First-principles data

formula, symmetry, system, functional, result
rock-salt RbF, Fm-3m, (100) surface, r2SCAN, E_vac − E_VBM 6.04 eV
Fe3Co2, I4/mmm, -, r2SCAN, net magnetization 2.47 μB/atom
CuNiGeO4, Imma, (001) surface plane, r2SCAN+U, surface energy σ 1.21 J/m^2
Ti3BO, Cmcm, -, HSE06, K_HSE06 216 GPa; HSE06 shear modulus G 137 GPa; E (HSE06) 339 GPa
CsLi3Ti2F12, P312, start: r²SCAN, G0W0@r2SCAN, lowest direct r2SCAN+G0W0 bandgap 10.16 eV; difference between the direct and fundamental band gaps (G0W0 from r2SCAN) 0.00 eV
FeTcF7, C222_1, -, r2SCAN+U+rVV10, ΔHf -2.47 eV atom⁻¹
FeSc2TaS6, Imma, -, r2SCAN+rVV10, maximum atomic magnetic moment μ_max 3.29 Bohr magnetons; μ_0M_s 0.00 T; abs(P(EF)) 0.00 %; E(lowest non-FM order) − E(FM) -12 meV per magnetic atom
Ga2O(CN2)2, P-3c1, -, r2SCAN+rVV10, ΔHf -0.42 eV atom⁻¹